Calculated properties

| formula | symmetry | case | method | magnetization M [μB per atom] |
|---|---|---|---|---|
| Ru-Cu-Hg compound RuCuHg2 | P4/mmm | keeping the CoCuHg2 lattice | BLYP | 0.2 |
| FeSb (iron antimonide) | Cmcm | (001) biaxial strain, ε = -1.6% | DFT (LDA) | 0.0 |